Simulation summary

With DFT (r2SCAN), we obtain for triclinic Sc₂Te₂S₂O₁₃ in P1̄, No. 2 an average Sc Bader charge of 2.22 e, an average Te Bader charge of 2.46 e, an average S Bader charge of 4.13 e and an average O Bader charge of -1.36 e. Calculations on orthorhombic KPu₂Br₅ in Immm, No. 71 with r2SCAN+rVV10 shifted to the HSE06 gap yield a calculated absorption onset energy minus bandgap of 0.02 eV, a photon energy hν at the 10 per micron onset of direct absorption of 0.83 eV, an α at 589 nm (direct transitions only) of 3.1 per μm and an ideal solar conversion efficiency of a 0.5 micron thick PV cell without phonon-assisted absorption of 24.5 %.